DFT results

At the r²SCAN level, a neutral vacant Ir site in La₂Ir₂Ni in C2/m, monoclinic (30 atoms per supercell, pure elements as reference) shows an E_form of 1.96 eV.
At the GGA-PBEsol level, Si₅C in P2/m, monoclinic shows an electronic density of states near the Fermi level (within about 0.4 eV) of 0.137 states/eV per atom.